Simulation summary

At the r2SCAN+rVV10 level, monoclinic KB2F7 (space group No. 5) shows an atomic volume of 13 Å^3/atom.